Simulation summary

La2Ti2O5S2 (I4/mmm, No. 139) | DFT (r2SCAN) | density: 4.83 g/cm³
Na2SrEuF8 (I-4m2, No. 119) | DFT (r2SCAN) | energy above hull: 16 meV/atom | cohesive energy: 4.48 eV/atom | density: 4.30 g/cm³
Ti4Ga2AlGe5 (I-4m2) | DFT (r2SCAN) | energy of formation: -0.45 eV per atom
Hg2InBi5 (Cm) | r2SCAN+rVV10 | energy of formation: 0.10 eV per atom
C4H10DyN3O12 (P-1, No. 2) | r2SCAN+rVV10 | elastic constant (C44): 11.6 GPa | elastic constant (C55): 9.3 GPa | elastic constant (C66): 11.0 GPa | elastic constant (C14): -6.2 GPa | elastic constant (C15): -8.9 GPa | elastic constant (C16): 2.7 GPa
CeAcB12 (P4/mmm) | DFT (r2SCAN) | plasma frequency: 4.41 eV | rms Fermi velocity: 6.87 ×10⁵ m/s | resistivity times mean free path: 18.3 ×10⁻¹⁶ Ω m² | lowest plasma frequency: 4.40 eV | highest plasma frequency: 4.41 eV | resistivity times mean free path along best axis: 17.8 ×10⁻¹⁶ Ω m²
CoTiSe4 (P2/m, No. 10) | r2SCAN+rVV10 | colour CIELAB (L*): 70 | colour CIELAB (a*): -1 | colour CIELAB (b*): 1 | colour CIELAB (C*): 1
C22H28I2N4Ni (P-1) | r2SCAN+rVV10 | mean electron mass: 47.00 electron masses
NiGa2S4 (nickel gallium sulfide) (P-3m1, No. 164) | r2SCAN+rVV10 | distance to the next valence band of its spin: 0.05 eV
CrRh2Ir (Ama2, No. 40) | DFT (r2SCAN) | electrons per atom (filled shells, Cr 3d): 4.9 | band centre from the Fermi level (filled shells, Cr 3d): -2.45 eV | electrons per atom (filled shells, Rh 4d): 8.2 | band centre from the Fermi level (filled shells, Rh 4d): -3.26 eV | electrons per atom (filled shells, Ir 5d): 7.8 | band centre from the Fermi level (filled shells, Ir 5d): -3.73 eV
SrRhGe (P2_13, No. 198) | DFT (r2SCAN) | energy of formation: -0.71 eV per atom
ZrNb2Sb (Cmcm, No. 63) | DFT (r2SCAN) | elastic constant (C11): 189 GPa | elastic constant (C12): 124 GPa | elastic constant (C13): 134 GPa | elastic constant (C22): 242 GPa | elastic constant (C23): 87.9 GPa | elastic constant (C33): 195 GPa
Hf3FeGa3 (C2/m, No. 12) | DFT (r2SCAN) | nearest neighbours (Fe–Ga): 2.37 Å | nearest neighbours (Ga–Ga): 2.47 Å | nearest neighbours (Hf–Ga): 2.74 Å
Ru2AlSn (Fm-3m, No. 225) | DFT (r2SCAN) | interband ε2 (0.5 eV): 16 | interband ε2 (0.75 eV): 5.3 | interband ε2 (1 eV): 2.5 | interband ε2 (1.25 eV): 1.9 | interband ε2 (1.5 eV): 3.2 | interband ε2 (2 eV): 9.7
CsRbZnI4 (P2_1/m, No. 11) | r2SCAN+rVV10 | mean Bader basin volume (Cs): 41.9 Å³ | mean Bader basin volume (Rb): 29.9 Å³ | mean Bader basin volume (Zn): 15.1 Å³ | mean Bader basin volume (I): 54.1 Å³
Sr2MgWO6 (Fm-3m) | r2SCAN shifted to the HSE06 gap | refractive index at long wavelengths: 2.04 | electronic permittivity: 4.17 | refractive index at 589 nm: 2.10 | Abbe number: 26 | onset of direct absorption at 1 per μm: 4.57 eV | calculated onset above band gap: 0.24 eV
C8H6S2 (P2_1/c, No. 14) | r2SCAN+rVV10 | electrons per atom (filled shells, C 2p): 3.1 | band centre from the valence band top (filled shells, C 2p): -5.57 eV | electrons per atom (filled shells, H 1s): 0.7 | band centre from the valence band top (filled shells, H 1s): -6.73 eV | electrons per atom (filled shells, S 3p): 3.9 | band centre from the valence band top (filled shells, S 3p): -3.97 eV
dolomite-type barium titanium borate | DFT (r2SCAN) | shear modulus: 47.4 GPa | Young's modulus: 124 GPa | Poisson ratio: 0.31 | density: 4.18 g/cm³ | hydrostatic bulk modulus: 86.0 GPa | universal anisotropy index: 4.3
LaIrSn (Pnma) | DFT (r2SCAN) | reflectance (450 nm): 45 % | reflectance (550 nm): 42 % | reflectance (633 nm): 48 % | reflectance (650 nm): 49 %
Rb2CdHf3O8 (R3m) | DFT (r2SCAN) | distance to the next valence band: 0.33 eV
LaMgGa3 (Cmcm) | DFT (r2SCAN) | volume: 22.5 Å³ per atom
Sc4AgGa2Al (R-3m, No. 166) | DFT (r2SCAN) | electrons per atom (filled shells, Ga 4p): 2.7 | band centre from the Fermi level (filled shells, Ga 4p): -2.50 eV | electrons per atom (filled shells, Al 3p): 2.4 | band centre from the Fermi level (filled shells, Al 3p): -2.62 eV
AsTe (C2, No. 5) | r2SCAN+rVV10 shifted to the HSE06 gap | refractive index at 589 nm (at 41° from c): 3.42 | refractive index at 589 nm (at 41° from a): 4.87 | refractive index at 589 nm (along b): 6.00
C8H3Br2NO2 (P-1) | r2SCAN+rVV10 | electrons per atom (filled shells, C 2p): 2.5 | band centre from the valence band top (filled shells, C 2p): -5.16 eV | electrons per atom (filled shells, H 1s): 0.6 | band centre from the valence band top (filled shells, H 1s): -6.46 eV | electrons per atom (filled shells, O 2p): 4.6 | band centre from the valence band top (filled shells, O 2p): -3.41 eV
LiFe(SeO4)2 (C2/m) | r2SCAN+U | electron density of states mass: 12 m_e | effective density of conduction states at 300 K: 1e+21 per cm³ | distance to the next conduction band of its spin: 0.13 eV | hole mass: 3.3 m_e | hole density of states mass: 4.9 m_e | effective density of valence states at 300 K: 2.7e+20 per cm³
Cr2NiRh9 (P4/mmm, No. 123) | DFT (r2SCAN) | field gradient Vzz (Cr): -0.24 ×10²¹ V/m² | field gradient's asymmetry (Cr): 0.00 | quadrupole coupling size (Cr): 0.859 MHz | highest NQR line (Cr): 0.429 MHz | field gradient Vzz (Ni): -0.47 ×10²¹ V/m² | field gradient's asymmetry (Ni): 0.00
KNaGe2Cl6 (C2/c, No. 15) | r2SCAN+rVV10 | electron density of states mass: 2.6 m_e | effective density of conduction states at 300 K: 1.1e+20 per cm³ | distance to the next conduction band: 0.00 eV | hole mass: 2.3 m_e | hole density of states mass: 4.8 m_e | effective density of valence states at 300 K: 2.7e+20 per cm³
InSnSb2 (R-3m, No. 166), 121Sb Mössbauer spectrum | r2SCAN+rVV10 | isomer shift against InSb (Sb): -1.26 mm/s | quadrupole coupling (Sb): 0.08 mm/s | field gradient Vzz (Sb): -0.184 ×10²¹ V/m² | field gradient's asymmetry (Sb): 0.00
Pd12Sn3Sb (P4/mmm) | DFT (r2SCAN) | elastic constant (C11): 230 GPa | elastic constant (C12): 131 GPa | elastic constant (C13): 135 GPa | elastic constant (C33): 228 GPa | elastic constant (C44): 69.7 GPa | elastic constant (C66): 67.6 GPa
Ag2InS3 (Fdd2, No. 43) | hybrid DFT (HSE06) | calculated band gap: 0.00 eV
VFe4Rh (Cmmm, No. 65) | r2SCAN + spin-orbit coupling | spin magnetisation: 1.47 T
KAs2F7 (P2_1/c, No. 14) | r2SCAN+rVV10 | electrons per atom (filled shells, F 2p): 5.6 | band centre from the valence band top (filled shells, F 2p): -3.47 eV